DFT results

intermetallic TaWNb₂ (space group Fm-3m, No. 225); DFT-r2SCAN; intrinsic resistivity at 300 K: 11 μΩ-cm
B2 OsTi; DFT-PBEsol; intrinsic resistivity at 300 K: 4 μΩ-cm
bcc lithium, -0.8% (001) biaxial strain; DFT-PBEsol; intrinsic resistivity at 300 K: 11 μΩ-cm [measured: unstrained Li (Im-3m): resistivity = 8.55 μΩ cm (273 K, conductivity)]
NiRhAl2 (space group P4/mmm); DFT-PBEsol; intrinsic resistivity at 300 K: 10 μΩ-cm